{"compound": "R8 Si", "space_group": "R-3", "method": "r²SCAN", "B_0 [GPa]": 88, "experimental value": "bulk modulus 108 GPa (Si-XII (r8), pressure derivative fixed at 5, compression)"}
{"compound": "WSeO6", "space_group": "P21", "method": "PET-OMat-S (machine-learned potential)", "B_0 [GPa]": 69}